formula	system	method	remark	result
amorphous InGaZnO$_4$ quenched at 3 K/ps	24 Ga atoms, defect-free, quenched sample 1	r2SCAN	such values missed their lab check; a learned potential made the glass	mean absolute C_Q(⁷¹Ga) (all sites) 16.4 MHz; average absolute ⁷¹Ga NQCC (C_Q) across the 15 sites bonded to 4 O atoms 18.7 MHz; average absolute ⁷¹Ga NQCC (C_Q) across the 9 sites bonded to 5 O atoms 12.5 MHz
a-InGaZnO (In:Ga:Zn = 2:2:1)	28 Ga atoms, defect-free, quenched sample 5	r²SCAN with semicore states	such values missed their lab check; a learned potential made the glass	mean absolute C_Q(⁷¹Ga) (all sites) 17.0 MHz; average absolute ⁷¹Ga NQCC (C_Q) across the 14 sites bonded to 4 O atoms 18.4 MHz; average absolute ⁷¹Ga NQCC (C_Q) across the 12 sites bonded to 5 O atoms 14.3 MHz